First-principles data

Q: What does PBEsol give for an individual manganese atom adsorbed on the (110) surface of molybdenum under an equibiaxial compressive strain of 1.5% (remark: the same calculation in r2SCAN+rVV10 missed its lab check on metal adatoms)?
A: The adsorption energy from the free atom (negative if bound) is -3.705 eV.

Q: What does r²SCAN on HSE06 geometries give for Nb on Hf's site next to Sr on Hf's site in monoclinic HfO2 (P21/c) (charge -2, spin 1/2, about C1 symmetry, nucleus: O with 3 Hf at 2.06 to 2.31 Å and 1 Nb at 2.32 Å, 2.32 Å from the atom with the most spin)?
A: The net spin on the atom (in its Voronoi cell) is 0.028 electrons.

Task: estimate the HSE06-D3(BJ) result for the band of the bend of OH bonded to Hf and Si (one mode per cell) at the reacting site after the step O-HfBr3* + H2S → O-HfBr2(SH)* + HBr (earlier: HfBr4 binds at O-H and loses Br as HBr) on hydroxylated α-cristobalite SiO₂(101) (single silanols, 4.9 OH/nm²) (cell area 1.6 nm²) (remark: not checked against measurements; the product may have lower forms).
Answer: infrared intensity (per cell, field normal to the surface) 180 km/mol

Task: estimate the HISS result for C on Si's site near the interface of nitrided SiO2 on the polar faces of 4H-SiC (1.1 Å into the 4H-SiC from interface 2, the C face, (000-1), of 4H-SiC against nitrided SiO2, at a site bonded to 2 C + 2 N) (remark: one site in one model; shallow levels aren't counted; includes a wider rearrangement of the stack; its rebonding leaves an atom further out short of a bond).
Answer: stable charge with the Fermi level at the VBM of 4H-SiC 2 e and stable charge with the Fermi level at the CBM of 4H-SiC -2 e

Task: estimate the rev-vdW-DF2 on r²SCAN+rVV10 geometries result for one N2 molecule in vitreous Ga₂O₃ (bottleneck geometry for a single cell: centre to nearest atom of the empty glass 1.81 Å, shortest guest–glass separation N···O 2.26 Å) (remark: not checked against measurements; a learned potential made the glass; bonds of the glass change; for the intact gas, which may also react with the glass; the barrier is only a lower bound for its path).
Answer: barrier to permeation (highest point of the easiest path through the glass, relative to the free gas) 3.61 eV and barrier to diffusion (highest point of the easiest path through the glass, relative to the lowest site) 2.39 eV

Q: What does rev-vdW-DF2 give for an ordered monolayer of the thiol C4H10S (R-SH → RS* + ½ H2, R = butyl) on pristine Ta-terminated θ-TaN (0001) surface (3.84 molecules/nm², 2 per cell) (remark: not checked against measurements; the uncoated surface has a lower, rebuilt form)?
A: The reaction energy per molecule (from the uncoated surface and the gas, negative if favourable) is -3.21 eV and the reaction energy per area (from the uncoated surface and the gas, negative if favourable) is -12.3 eV/nm².

Q: What does r²SCAN ΔSCF on r²SCAN+rVV10 geometries give for a surface Pd atom (bonded to 9 Pd, and to N of the adsorbate; 0.2 Å above the adsorbate-free surface's top heavy atom; one of 2 alike) beside the adsorbed product of the step Ti(NMe2)4 → Ti(NMe2)3* + NMe2* on pristine palladium (111) substrate (0.95 nm⁻² coverage) (remark: its lab check passed, but had no case like this; the product may have lower forms)?
A: The core-level Pd 3d5/2 binding energy (from the Fermi level, calibrated to one measured line) is 335.26 eV, the core-level Pd 3d5/2 binding-energy shift (relative to the substrate's own line) is 0.17 eV, the initial-state part of the Pd 3d5/2 shift (relative to the substrate's own line) is 0.13 eV and the final-state (screening) part of the Pd 3d5/2 shift (relative to the substrate's own line) is 0.04 eV.

Task: estimate the r²SCAN on r²SCAN+rVV10 geometries result for the reaction Zn-O + NH3 → Zn-NH2 + H-O of one molecule with one Zn-O bond in vitreous ZnSnO₃ (for one 2.01 Å bond chosen for a low-energy transition state, attacked Zn bonded to 4 O, leaving O bonded to 2 Sn and 1 Zn at 98° and 132° to that bond) (remark: barely checked against measurements; a learned potential made the glass; other bonds change too; probably about 0.2 eV too low, to judge by coupled cluster on molecules; the search is unsure in glasses with a metal; the energy may include a settling of the glass; a higher saddle may lie on the way).
Answer: transition-state energy (relative to the free gas and the empty glass) 0.99 eV

Q: What does HSE06 give for Feᵢ in GaAs (lowest-energy configuration for each charge state)?
A: The change in formation energy at a hydrostatic volume change of -1.5% (charge +2, Fermi level at the valence band top) is 116 meV, the change in formation energy at a hydrostatic volume change of +1.5% (charge +2, Fermi level at the valence band top) is -111 meV, the change in formation energy at -2% biaxial strain in the (001) plane in the most favourable orientation (charge +2, Fermi level at the valence band top) is 328 meV, the change in formation energy at +2% biaxial strain in the (001) plane in the most favourable orientation (charge +2, Fermi level at the valence band top) is 100 meV, the change in formation energy at -1% strain under uniaxial stress along [110] in the most favourable orientation (charge +2, Fermi level at the valence band top) is 158 meV and the change in formation energy at +1% strain under uniaxial stress along [110] in the most favourable orientation (charge +2, Fermi level at the valence band top) is 22 meV.

Q: What does r²SCAN on HSE06 geometries give for Al(Si)-O(N) in sinoite (Si₂N₂O) (charge +1, spin 1/2, about C1 symmetry, nucleus: O with 2 Si at 1.60 to 1.64 Å, 2.65 Å from the atom with the most spin)?
A: The quadrupole coupling eQVzz/h of ¹⁷O is -4.74 MHz and the net spin on the atom (in its Voronoi cell) is 0.028 electrons.

Q: What does PBE0-D3(BJ)/SMD//B3LYP-D4 give for the aqueous oxidation of the Si-P bond of SiH2(OH)-PH2 (a cluster model of phosphorus-doped silicon) by H2O2 with HF (3 extra waters included explicitly, relative to the preassociated etchant at 1 M, multistep oxidation path) (remark: this method missed its lab check)?
A: The Gibbs energy of the reactant complex relative to the separated reactants (25 °C) is 13.9 kJ/mol, the Gibbs energy of the first transition state relative to the separated reactants (Si-O forms and 2 H transfers, 25 °C) is 45.0 kJ/mol, the Gibbs energy of the intermediate relative to the separated reactants (adduct, 25 °C) is 46.2 kJ/mol, the Gibbs energy of the second transition state relative to the separated reactants (P-O forms, Si-P breaks, O-O breaks and 3 H transfers, 25 °C) is 80.5 kJ/mol and the Gibbs energy of the product complex relative to the separated reactants (25 °C) is -405.2 kJ/mol.

Task: estimate the optB88-vdW on rev-vdW-DF2 geometries result for an ordered monolayer of the alkyne C12H5F17 (R-C≡CH → RCC* + ½ H2, R = 1H,1H,2H,2H-perfluorodecyl) on pristine (111) facet of Rh (3.22 molecules/nm², 2 per cell) (remark: this kind of calculation missed its lab check; such changes were mostly too negative; noisy by about 0.05 eV).
Answer: change in work function on coating 0.09 eV

Q: What does PBE0-D3(BJ)//ωB97X-D3(BJ) give for the post-reaction complex of the ligand exchange Rh(C₂H₅)Cl₂ + Zn(C₂H₅)₂ → Rh(C₂H₅)₂Cl + Zn(C₂H₅)Cl in the gas phase (spin singlet) (remark: not checked against measurements; a ground state's spin is unsure)?
A: The enthalpy at 298 K relative to the separated reactants is -243.7 kJ/mol.

Task: estimate the r2SCAN result for a suspended 0.91 nm diameter [100]-oriented nanowire of AlNi (Pm-3m) (16 atoms/cell, cell formula Al₈Ni₈) (remark: magnetic here, unlike the bulk, perhaps spuriously; functionals differ widely on its moments; another spin state competes; another spin state is nearly tied, and may conduct very differently).
Answer: lowest atomic magnetic moment (negative if opposed to the largest) 0.00 μB and net sum of the atomic magnetic moments (per 16-atom cell) 1.64 μB

Task: estimate the DD-PBE0 on r²SCAN geometries result for a single interstitial Mo atom in a-SrTiO₃ (total charge +4, EF halfway between the band edges, sample mean over cells with the metal at each cell's lowest-energy site) (remark: not checked against measurements; a learned potential made the glass).
Answer: solution energy (against a free Mo atom) -6.58 eV

Q: What does r2SCAN give for an In atom (bonded to 6 O; 3.88 Å from the defect) at an O vacancy with one H 2.6 Å away (charge -1; as H on metal; the missing O was bonded to 3 In and 1 Zn; the metals nearest to the vacant site are In at 1.8 Å, Zn at 2.3 Å, In at 2.3 Å, In at 2.6 Å and Zn at 2.8 Å) in amorphous In-Ga-Zn-O (In:Ga:Zn = 2:1:3) (remark: not checked against measurements; a learned potential made the glass; it may ionize in a larger cell; metals trap two of the electrons, and in HSE06 such forms are almost never as stable as charge +1; without the cell's charged background, about 0.2 eV higher per unit of positive charge; with the core hole its sign may differ)?
A: The initial-state In 1s binding-energy shift (relative to its element's mean in the defect-free film) is -0.12 eV and the initial-state In 1s binding-energy shift (relative to the same atom without the defect) is -0.25 eV.

Q: What does LAK on r²SCAN geometries give for an O atom (bonded to 4 In at 2.07 to 2.36 Å) (the higher in coupling of 2 such) in In-Zn-O in the amorphous phase (In:Zn at. ratio 5:1) (defect-free, melt-quenched sample 3) (remark: such values missed their lab check; a learned potential made the glass; the sign means little, as η is near 1)?
A: The quadrupole coupling C_Q of ¹⁷O is 2.12 MHz.

Q: What does HSE06+D3(BJ)//r²SCAN+rVV10 give for a single germanium adatom on a bare GaN(10-10) surface (remark: not checked against measurements; the adatom is metastable, as it's lower once it enters or rearranges the surface)?
A: The adsorption energy from the free atom (negative if bound) is -3.105 eV.

Q: What does DD-PBE0 on HSE06 geometries give for Zn(Si) in 3C-SiC (F-43m) (3C polytype, charge 0, spin 1, about C3v symmetry, nucleus: Si with 4 C at 1.84 to 1.90 Å, 3.74 Å from the atom with the most spin, mean of 3 alike) (remark: the isotropic part lacks core polarization)?
A: The isotropic ²⁹Si hyperfine coupling a is -1.21 MHz and the axial ²⁹Si hyperfine coupling b (A∥ = a + 2b) is -0.70 MHz.

Task: estimate the rev-vdW-DF2//r²SCAN+rVV10 result for the etch step SF6(g) → 2 F (each on 1 Si) + SF4 (on 1 Ge), where the SF4 is held only through its F, with no bond from its S to the surface (SF6 breaking its S-F bond) on Si₀.₅Ge₀.₅(100)-p(2×2) buckled-dimer surface, no adsorbates (1.22 nm² surface cell) (remark: not checked against measurements; one random arrangement of the alloy).
Answer: activation barrier (from the adsorbed state) 0.22 eV, transition-state energy (relative to the separated reactants) -0.02 eV, reverse barrier 4.73 eV and overall barrier (largest rise from any state to a later one) 0.22 eV

Task: estimate the HSE06 result for an O vacancy near the interface of amorphous La2O3 on amorphous SiO2 (4.0 Å into the amorphous La2O3 from interface 2, at a site bonded to 4 La) (remark: one site in one model; shallow levels aren't counted; the defect moves or rebonds away from this site; a lower structure may be missing).
Answer: stable charge with the Fermi level at the VBM of amorphous La2O3 2 e and stable charge with the Fermi level at the CBM of amorphous La2O3 -2 e

Task: estimate the r²SCAN with HSE06 band edges result for Pd(Al) in Al₇GaN₈ (Cm) (alloy with ordered site occupancy, 2a crystallographic site with 4 adjacent nitrogen atoms, 1.90 Å away on average) (remark: less sure for a partly filled d or f shell; the host's gap may be too narrow).
Answer: transition level above valence band (-1/-2) 3.66 eV and transition level below conduction band (-1/-2) 1.57 eV

Task: estimate the r2SCAN result for in-plane Co diffusion at the Ir(111)/TiN(111) coincidence interface (Ti-terminated TiN) (16:13 supercell match, relative rotation 13.9°, with the strain (0.8% and 0.8%) applied to TiN) (remark: this method missed its lab check; an idealized interface).
Answer: migration barrier of the pair of substitutional Co and a vacancy on Ir sites (along [-101]) 2.55 eV and migration barrier of the pair of substitutional Co and a vacancy on Ir sites (along [1-21]) 2.55 eV

Q: What does r2SCAN give for an As dangling-bond defect (two As–Ga back bonds, one As–In) after Cl addition, in the interfacial region of Al₂O₃ on In₀.₅Ga₀.₅As(110) (interface 1 (upper (110) face of In₀.₅Ga₀.₅As under Al₂O₃), 0.6 Å into In₀.₅Ga₀.₅As) (remark: one site in one model; shallow levels aren't counted; a lower structure may be missing; the passivant doesn't stay bonded at the defect; the defect moves or rebonds away from this site; its depth differs with its charge)?
A: The stable charge with the Fermi level at the VBM of In0.5Ga0.5As is 0.00 e and the stable charge with the Fermi level at the CBM of In0.5Ga0.5As is -2 e.

Q: What does r2SCAN give for a Ga atom (bonded to 4 O; to 5 O without the defect; 2.75 Å from the defect) at an O vacancy with one H 3.7 Å away (charge -1; as H on metal; the missing O was bonded to 1 In, 1 Ga and 2 Zn; the metals nearest to the vacant site are Ga at 1.2 Å, Ga at 1.7 Å, Ga at 2.8 Å, Zn at 3.0 Å and In at 3.3 Å) in amorphous InGaZnO4 (cooled at 3 K/ps) (remark: such values missed their lab check; a learned potential made the glass; it may ionize in a larger cell; metals trap two of the electrons, and in HSE06 such forms are almost never as stable as charge +1)?
A: The quadrupole coupling C_Q of ⁷¹Ga is 14.2 MHz and the field-gradient asymmetry η is 0.33.

Task: estimate the harmonic transition-state theory on r²SCAN+rVV10//rev-vdW-DF2 result for the reaction Al(C₂H₅)₃* + RuF₅* → Al(C₂H₅)₃F* + RuF₄* on the Al/Ru-terminated RuAl(110) surface (remark: the same calculation in rev-vdW-DF2 missed its lab check on barriers; a bond is so stretched that an adsorbate may be little more than its pieces; the energy of spin polarization is rev-vdW-DF2's; the slab's lower magnetic state isn't used; further bonds break past the saddle).
Answer: log10 of the backward rate constant in s⁻¹ (300 °C, per site at unit coverages) -2.1

Task: estimate the RPBE on r²SCAN geometries result for Nb migration by the vacancy mechanism in TiSi2 (Cmcm) (on Ti's site, paired with a vacancy of Ti, axes a < c < b, rich limits set by the pure elements or spontaneous vacancies, ignoring other compounds) (remark: the same calculation in r2SCAN missed its lab check; an upper bound; diffusion in real samples may be far faster).
Answer: activation energy of diffusion with equilibrium vacancies (Ti-rich) 7.38 eV and activation energy of diffusion with equilibrium vacancies (Si-rich) 6.00 eV

Task: estimate the rev-vdW-DF2 on r²SCAN+rVV10 geometries result for the reaction Al-N + H2 → Al-H + H-N of one molecule with one Al-N bond in vitreous Al₃O₃N (at a representative 1.85 Å Al–N bond, with the attacked Al coordinated by 2 O and 2 N, and the leaving N by 4 Al at 85°, 107° and 125° to that bond) (remark: barely checked against measurements; a learned potential made the glass; other bonds change too; probably about 0.2 eV too low, to judge by coupled cluster on molecules; the search is unsure in glasses with a metal; includes the molecule's move from another atom, where it may react more easily; the attacked bond doesn't fully break).
Answer: activation barrier (from the molecule's lowest state beside the bond) 1.09 eV

Q: What does RPBE on r²SCAN+rVV10 geometries give for a ferroelectric Pca2_1 Hf₀.₅Zr₀.₅O₂(001) film sandwiched between N-terminated TiN(111) electrodes under short-circuit conditions (8 cation planes thick, ordered alloy, rock-salt TiN strained to fit the film, abrupt single-domain model, polarization counted from cubic fluorite, with 1 O removed for each outermost cation at its top interface, at the top electrode) (remark: the same calculation in r2SCAN+rVV10 missed its lab check; an electrode reconstructed; includes any change in the interface's bonding)?
A: The change in the electron barrier on polarization switching (pointing away from the electrode minus toward it) is 1.54 eV.

Task: estimate the binary-encounter-Bethe (BEB) theory on G0W0 levels//ωB97X-D3(BJ) result for gaseous Ta(NEt)Br3 (name: tribromo(ethylimido)tantalum) (remark: not checked against measurements).
Answer: peak total electron-impact ionization cross section 25.2 Å² and electron energy at the peak of the ionization cross section 66 eV

Task: estimate the r²SCAN+rVV10 result for t-phase ZrO₂ (space group P42/nmc) with 3.12 cation% Ge and 3.12 cation% Sn (0 GPa, Zr₃₀GeSnO₆₄ quasirandom supercell, single configuration).
Answer: effective coordination number of O 3.1 and mean bond length of O 2.124 Å

Task: estimate the r²SCAN+rVV10 result for the reaction Hf-O + H2 → Hf-H + H-O of one molecule with one Hf-O bond in vitreous HfAl₂O₅ (representative Hf–O bond of 2 Å, attacked Hf 7-coordinated by O, leaving O bonded to 1 Al and 2 Hf at 103° and 121° to the bond, product state) (remark: a learned potential made the glass; the attacked bond doesn't fully break).
Answer: distance from the attacked Hf to the leaving O 2.29 Å, distance from the attacked Hf to the molecule's attacking H 1.83 Å, distance from the molecule's attacking H to the transferred H 3.24 Å and distance from the leaving O to the transferred H 0.98 Å